At the r2SCAN+rVV10//rev-vdW-DF2 level, Ta((CH3)3CN)/Al3Ta(110) (Al-terminated) (remark: the same calculation in rev-vdW-DF2 missed its lab check) shows a formation energy (against Ta(s), CH4(g), NH3(g) and H2(g)) of 3.49 eV.
At the r2SCAN+rVV10//rev-vdW-DF2 level, Mo(PF3)5 adsorbed on N-precovered Mo(110) with 4.6 N atoms per nm² (1.75 nm² surface supercell) (remark: the same calculation in rev-vdW-DF2 missed its lab check on clean surfaces; the layer rearranges into a higher form than its reference, and a lower one may exist; an adsorbed state may be short-lived; the search may have missed a lower arrangement of the layer) shows a formation energy (against Mo(s), HF(g), PH3(g) and H2(g)) of -12.90 eV.
At the optB88-vdW//rev-vdW-DF2 level, RuCl2 on the (0001) surface of ruthenium (remark: the same calculation in rev-vdW-DF2 missed its lab check) shows a formation energy (against Ru(s), HCl(g) and H2(g)) of -1.84 eV.
At the DFT-r2SCAN level, N on O's site in amorphous In-Ga-Zn oxide (In:Ga:Zn = 1:1:2) (at an O site originally bonded to Ga at 1.92 Å, Zn at 1.94 Å, Zn at 2.03 Å, In at 2.20 Å, Fermi level at the conduction band minimum, against ½N2 and ½O2) (remark: a learned potential made the glass; not checked against measurements, and a related check on crystals missed; one site in one model) shows a formation energy (charge +1) of 5.65 eV and a formation energy (charge -1) of 4.11 eV.
According to HISS, the interstitial O2 molecule in InGaZnO4 (amorphous, low density, 5.53 g/cm³) (at the edge of a void, where it stays an S = 1 O2 molecule at net charge 0, neither O attached to a metal, electron chemical potential at the CBM, O2 gas reservoir) (remark: a learned potential made the glass; not checked against measurements, and a related check on crystals missed; without dispersion; one site in one model) has a formation energy (charge 0) of 0.55 eV and a formation energy (charge -2) of -1.28 eV.
At the RPBE//rev-vdW-DF2 level, CH3C(CH3)N on the Ni/Si-terminated NiSi(010) surface (b < a < c setting) (remark: the same calculation in rev-vdW-DF2 missed its lab check) shows a formation energy (against CH4(g), NH3(g) and H2(g)) of 2.72 eV.
According to DD-PBE0, oxygen interstitial (O_i) in amorphous Ga2O3 (site that forms a peroxide in charge state 0, with O–Ga bond lengths of 1.97 and 2.01 Å for one O and 1.88 and 2.12 Å for the other, E_F at the CBM, referenced to ½O2) (remark: a learned potential made the glass; not checked against measurements, and a related check on crystals missed; one site in one model) has a formation energy (charge 0) of 1.10 eV and a formation energy (charge -2) of -3.67 eV.
According to DFT-HSE06, interstitial F in a non-crystalline In-Ga-Zn mixed oxide (In:Ga:Zn = 10:1:1 by moles of metal) (fluoride bridging three In atoms when the charge is -1, In–F bonds 2.16 Å, 2.33 Å and 2.52 Å long, E_F at the conduction band bottom, F chemical potential taken from ½F2) (remark: a learned potential made the glass; not checked against measurements; one site in one model) has a formation energy (charge -1) of -2.85 eV.
According to optB88-vdW//rev-vdW-DF2, SiOC(CH3)(CHC(CH3)(O)) adsorbed on Rh(211) (remark: the same calculation in rev-vdW-DF2 missed its lab check) has a formation energy (against CH4(g), H2O(g), SiH4(g) and H2(g)) of 0.88 eV.
At the optB88-vdW//rev-vdW-DF2 level, CH3CH2CH2CH2 adsorbed on Ir(211) (remark: the same calculation in rev-vdW-DF2 missed its lab check) shows a formation energy (against CH4(g) and H2(g)) of 1.39 eV.
At the HISS level, extra H atom at an interstitial site near the amorphous Al2O3/amorphous SiO2 interface (d = 3.5 Å from interface 2 into a-SiO2, bonding: 1 O (q = +1), 2 Al (q = -1), E_F = VBM of a-Al2O3, reference: molecular H2) (remark: one site in one model; its depth differs with its charge; not checked against measurements) shows a formation energy (charge -1) of 5.27 eV.
According to HSE06 (relaxed in HSE06), interstitial O in amorphous In-Ga-Zn oxide (In:Ga:Zn = 5:1:3) (at a site where it rests at charge 0 as a peroxide ion, with O bonded to In at 2.15 Å, In at 2.15 Å, Ga at 2.33 Å, and O bonded to Ga at 1.91 Å, In at 2.51 Å, Fermi level at the conduction band minimum, against ½O2) (remark: a learned potential made the glass; not checked against measurements, and a related check on crystals missed; one site in one model) has a formation energy (charge 0) of 0.79 eV, a formation energy (charge -1) of 0.39 eV and a formation energy (charge -2) of -0.65 eV.
According to HISS, oxygen vacancy near the a-Al2O3/a-InGaZn4O7 interface (distance to interface 2 = 6.7 Å, in a-InGaZn4O7, neighbors 1 × Ga, 1 × In, 1 × Zn, E_F − E_VBM(a-InGaZn4O7) = 0, μ from the O2 molecule) (remark: one site in one model; not checked against measurements) has a formation energy (charge +1) of 2.04 eV and a formation energy (charge 0) of 4.21 eV.
At the RPBE//rev-vdW-DF2 level, atomic N adsorbed on Si-terminated tetragonal MoSi2(112) precovered with 16.9 Si per nm² (1.24 nm² cell) (remark: the same calculation in rev-vdW-DF2 missed its lab check on clean surfaces; the surface itself rearranges; the layer rearranges into a lower form than its reference; the layer has a lower arrangement that the search missed) shows a formation energy (against NH3(g) and H2(g)) of 0.48 eV and a change in adsorption energy from the clean surface (positive if weaker) of 0.19 eV.
According to HSE06 (relaxed in HSE06), the F_O defect in a-Ga-Zn-O (Ga/Zn = 1/2) (where the host O had bonds of 1.82 Å to Ga and 1.92 and 1.99 Å to Zn, Fermi level at the bottom of the conduction band, with respect to 1/2 F2 and 1/2 O2) (remark: a learned potential made the glass; not checked against measurements; one site in one model) has a formation energy (charge +1) of -0.57 eV.
According to optB88-vdW//rev-vdW-DF2, Ru(CH3C(O)CC(CH3)O)(acac)2 adsorbed on Ru/Si-terminated CsCl-type RuSi(110) (acac: acetylacetonate) (remark: the same calculation in rev-vdW-DF2 missed its lab check) has a formation energy (against Ru(s), CH4(g), H2O(g) and H2(g)) of 14.00 eV.